Computed values

At the HSE06 ΔSCF on r²SCAN+rVV10 geometries level, a surface Cu atom (bonded to H and O; 1.0 Å below the adsorbate-free surface's top heavy atom; one of 2 alike) beside reacted SiH4 (split into SiH3 (on Cu and O) and H (on Cu)) on clean Cu2O(111) slab (surface coverage 0.81 nm⁻²) (remark: its lab check passed, but had no case like this; another termination may be more stable; the surface is metastable, as it has a lower form; includes a rearrangement of the slab; other products may be lower; less sure for a transition metal in a compound) shows a ΔEB(Cu 2p3/2) relative to the substrate line of 0.48 eV.